Simulation summary

- Ba3YPtRuO9 (C2/m): r²SCAN number of 4d electrons per ruthenium atom in filled states 5.6, DOS-weighted average of E − E_VBM over occupied Ru 4d states -4.56 eV, number of 2p electrons per oxygen atom in filled states 5.0, DOS-weighted average of E − E_VBM over occupied O 2p states -3.01 eV
- wurtzite magnesium telluride (P63mc, no. 186): r2SCAN+rVV10 number of 5s electrons per tellurium atom in filled states 1.9, DOS-weighted average of E − E_VBM over occupied Te 5s states -9.89 eV, number of 5p electrons per tellurium atom in filled states 5.3, DOS-weighted average of E − E_VBM over occupied Te 5p states -1.41 eV
- Sr3Zn3Ga intermetallic (C2/m, no. 12): r²SCAN number of 3d electrons per zinc atom in filled states 10, band center ε_3d − EF of occupied Zn states -7.28 eV, number of 4s electrons per gallium atom in filled states 1.7, band center ε_4s − EF of occupied Ga states -5.91 eV, number of 4p electrons per gallium atom in filled states 3.5, band center ε_4p − EF of occupied Ga states -1.65 eV
- strontium silver chloride (SrAgCl4) (Pmmn, no. 59): r2SCAN+rVV10 number of 4d electrons per silver atom in filled states 9.5, band center ε_4d − EF of occupied Ag states -3.31 eV, number of 3p electrons per chlorine atom in filled states 5.6, band center ε_3p − EF of occupied Cl states -2.04 eV
- gallium bismuth arsenide (Ga8BiAs7) (F-43m, no. 216): r²SCAN number of 4s electrons per gallium atom in filled states 1.1, DOS-weighted average of E − E_VBM over occupied Ga 4s states -7.11 eV, number of 4p electrons per gallium atom in filled states 1.9, number of 6s electrons per bismuth atom in filled states 1.5, DOS-weighted average of E − E_VBM over occupied Bi 6s states -10.92 eV, number of 6p electrons per bismuth atom in filled states 3.4
- Pb5Zr4TiO15 (Cm): r²SCAN number of 6s electrons per lead atom in filled states 1.8, DOS-weighted average of E − E_VBM over occupied Pb 6s states -5.47 eV, number of 6p electrons per lead atom in filled states 0.9, DOS-weighted average of E − E_VBM over occupied Pb 6p states -2.84 eV, number of 4d electrons per zirconium atom in filled states 1.8, DOS-weighted average of E − E_VBM over occupied Zr 4d states -3.23 eV
- strontium dithionate (SrS2O6) (R3, no. 146): r2SCAN+rVV10 number of 3p electrons per sulfur atom in filled states 1.7, DOS-weighted average of E − E_VBM over occupied S 3p states -6.48 eV, number of 2p electrons per oxygen atom in filled states 4.9, DOS-weighted average of E − E_VBM over occupied O 2p states -2.86 eV
- MgZr2Al (P4/mmm): r²SCAN number of 4d electrons per zirconium atom in filled states 3.3, band center ε_4d − EF of occupied Zr states -1.48 eV, number of 3p electrons per aluminum atom in filled states 2.7, band center ε_3p − EF of occupied Al states -2.25 eV
- C22H26Cl2N6Pd (P-1, no. 2): r2SCAN+rVV10 number of 2p electrons per nitrogen atom in filled states 2.7, DOS-weighted average of E − E_VBM over occupied N 2p states -5.76 eV, number of 1s electrons per hydrogen atom in filled states 0.7, DOS-weighted average of E − E_VBM over occupied H 1s states -5.78 eV, number of 4d electrons per palladium atom in filled states 8.8, DOS-weighted average of E − E_VBM over occupied Pd 4d states -1.54 eV
- Ho4GaSbS9 (Aea2, no. 41): r²SCAN number of 5p electrons per antimony atom in filled states 2.4, number of 3p electrons per sulfur atom in filled states 4.7, DOS-weighted average of E − E_VBM over occupied S 3p states -2.08 eV
- C4H6O3 (P21/c): r2SCAN+rVV10 number of 2p electrons per carbon atom in filled states 2.6, DOS-weighted average of E − E_VBM over occupied C 2p states -4.42 eV, number of 1s electrons per hydrogen atom in filled states 0.7, DOS-weighted average of E − E_VBM over occupied H 1s states -4.31 eV, number of 2p electrons per oxygen atom in filled states 4.6, DOS-weighted average of E − E_VBM over occupied O 2p states -3.05 eV
- Ta3Mn8Al (P3m1): r²SCAN number of 5d electrons per tantalum atom in filled states 4.1, band center ε_5d − EF of occupied Ta states -2.36 eV, number of 3d electrons per manganese atom in filled states 5.8, band center ε_3d − EF of occupied Mn states -2.56 eV, number of 3p electrons per aluminum atom in filled states 2.6, band center ε_3p − EF of occupied Al states -3.56 eV
- strontium hafnium sulfide (SrHfS3) (R3c, no. 161): r²SCAN number of 5d electrons per hafnium atom in filled states 2.7, number of 3p electrons per sulfur atom in filled states 4.9, DOS-weighted average of E − E_VBM over occupied S 3p states -2.06 eV
- praseodymium stannate pyrochlore: r²SCAN number of 2p electrons per oxygen atom in filled states 5.0, DOS-weighted average of E − E_VBM over occupied O 2p states -1.77 eV
- barium palladium gallium arsenide (Ba2Pd4GaAs3) (P-4m2, no. 115): r²SCAN number of 5p electrons per barium atom in filled states 6.0, band center ε_5p − EF of occupied Ba states -13.25 eV, number of 4d electrons per palladium atom in filled states 9.3, band center ε_4d − EF of occupied Pd states -3.18 eV, number of 4s electrons per gallium atom in filled states 1.5, band center ε_4s − EF of occupied Ga states -6.11 eV
- Ba3CaPd2 intermetallic (C2/m, no. 12): r2SCAN+rVV10 number of 5p electrons per barium atom in filled states 6.0, band center ε_5p − EF of occupied Ba states -14.20 eV, number of 4d electrons per palladium atom in filled states 9.7, band center ε_4d − EF of occupied Pd states -3.01 eV